Formula & Space group & Functional & Result \\
\hline
C$_{12}$H$_8$N$_4$S & C2/c & r2SCAN+rVV10 shifted to the HSE06 gap & long-wavelength index of refraction 1.96; electronic dielectric constant 3.85; n at 589 nm 2.06; birefringence in the long-wavelength limit 0.650; Δn at 589 nm 0.802; ν$_d$ 12 \\
holmium thulium silver telluride HoTmAg$_2$Te$_4$ & Cmm2 & r2SCAN+rVV10 shifted to the HSE06 gap & long-wavelength index of refraction 3.09; electronic dielectric constant 9.52; n at 589 nm 3.74; birefringence in the long-wavelength limit 0.088; Δn at 589 nm 0.066; optical absorption edge at 1 μm⁻¹ (direct transitions only) 1.93 eV \\
barium beryllium chloride BaBe$_2$Cl$_6$ & C2/c & r2SCAN+rVV10 shifted to the HSE06 gap & long-wavelength index of refraction 1.69; electronic dielectric constant 2.85; n at 589 nm 1.71; birefringence in the long-wavelength limit 0.023; Δn at 589 nm 0.025; ν$_d$ 50 \\
cesium potassium telluride CsKTe$_5$ & Cm & r2SCAN+rVV10 shifted to the HSE06 gap & long-wavelength index of refraction 3.38; electronic dielectric constant 11.4; n at 589 nm 4.05; birefringence in the long-wavelength limit 0.747; Δn at 589 nm 2.855; optical absorption edge at 1 μm⁻¹ (direct transitions only) 1.25 eV \\